DFT-HSE06 run on high-temperature GeS2 finished: calculated smallest direct band-gap energy Eg,dir = 3.47 eV, calculated E_gap with SO coupling = 3.47 eV [measured: GeS2 (phase not stated): band gap = 3.4 eV]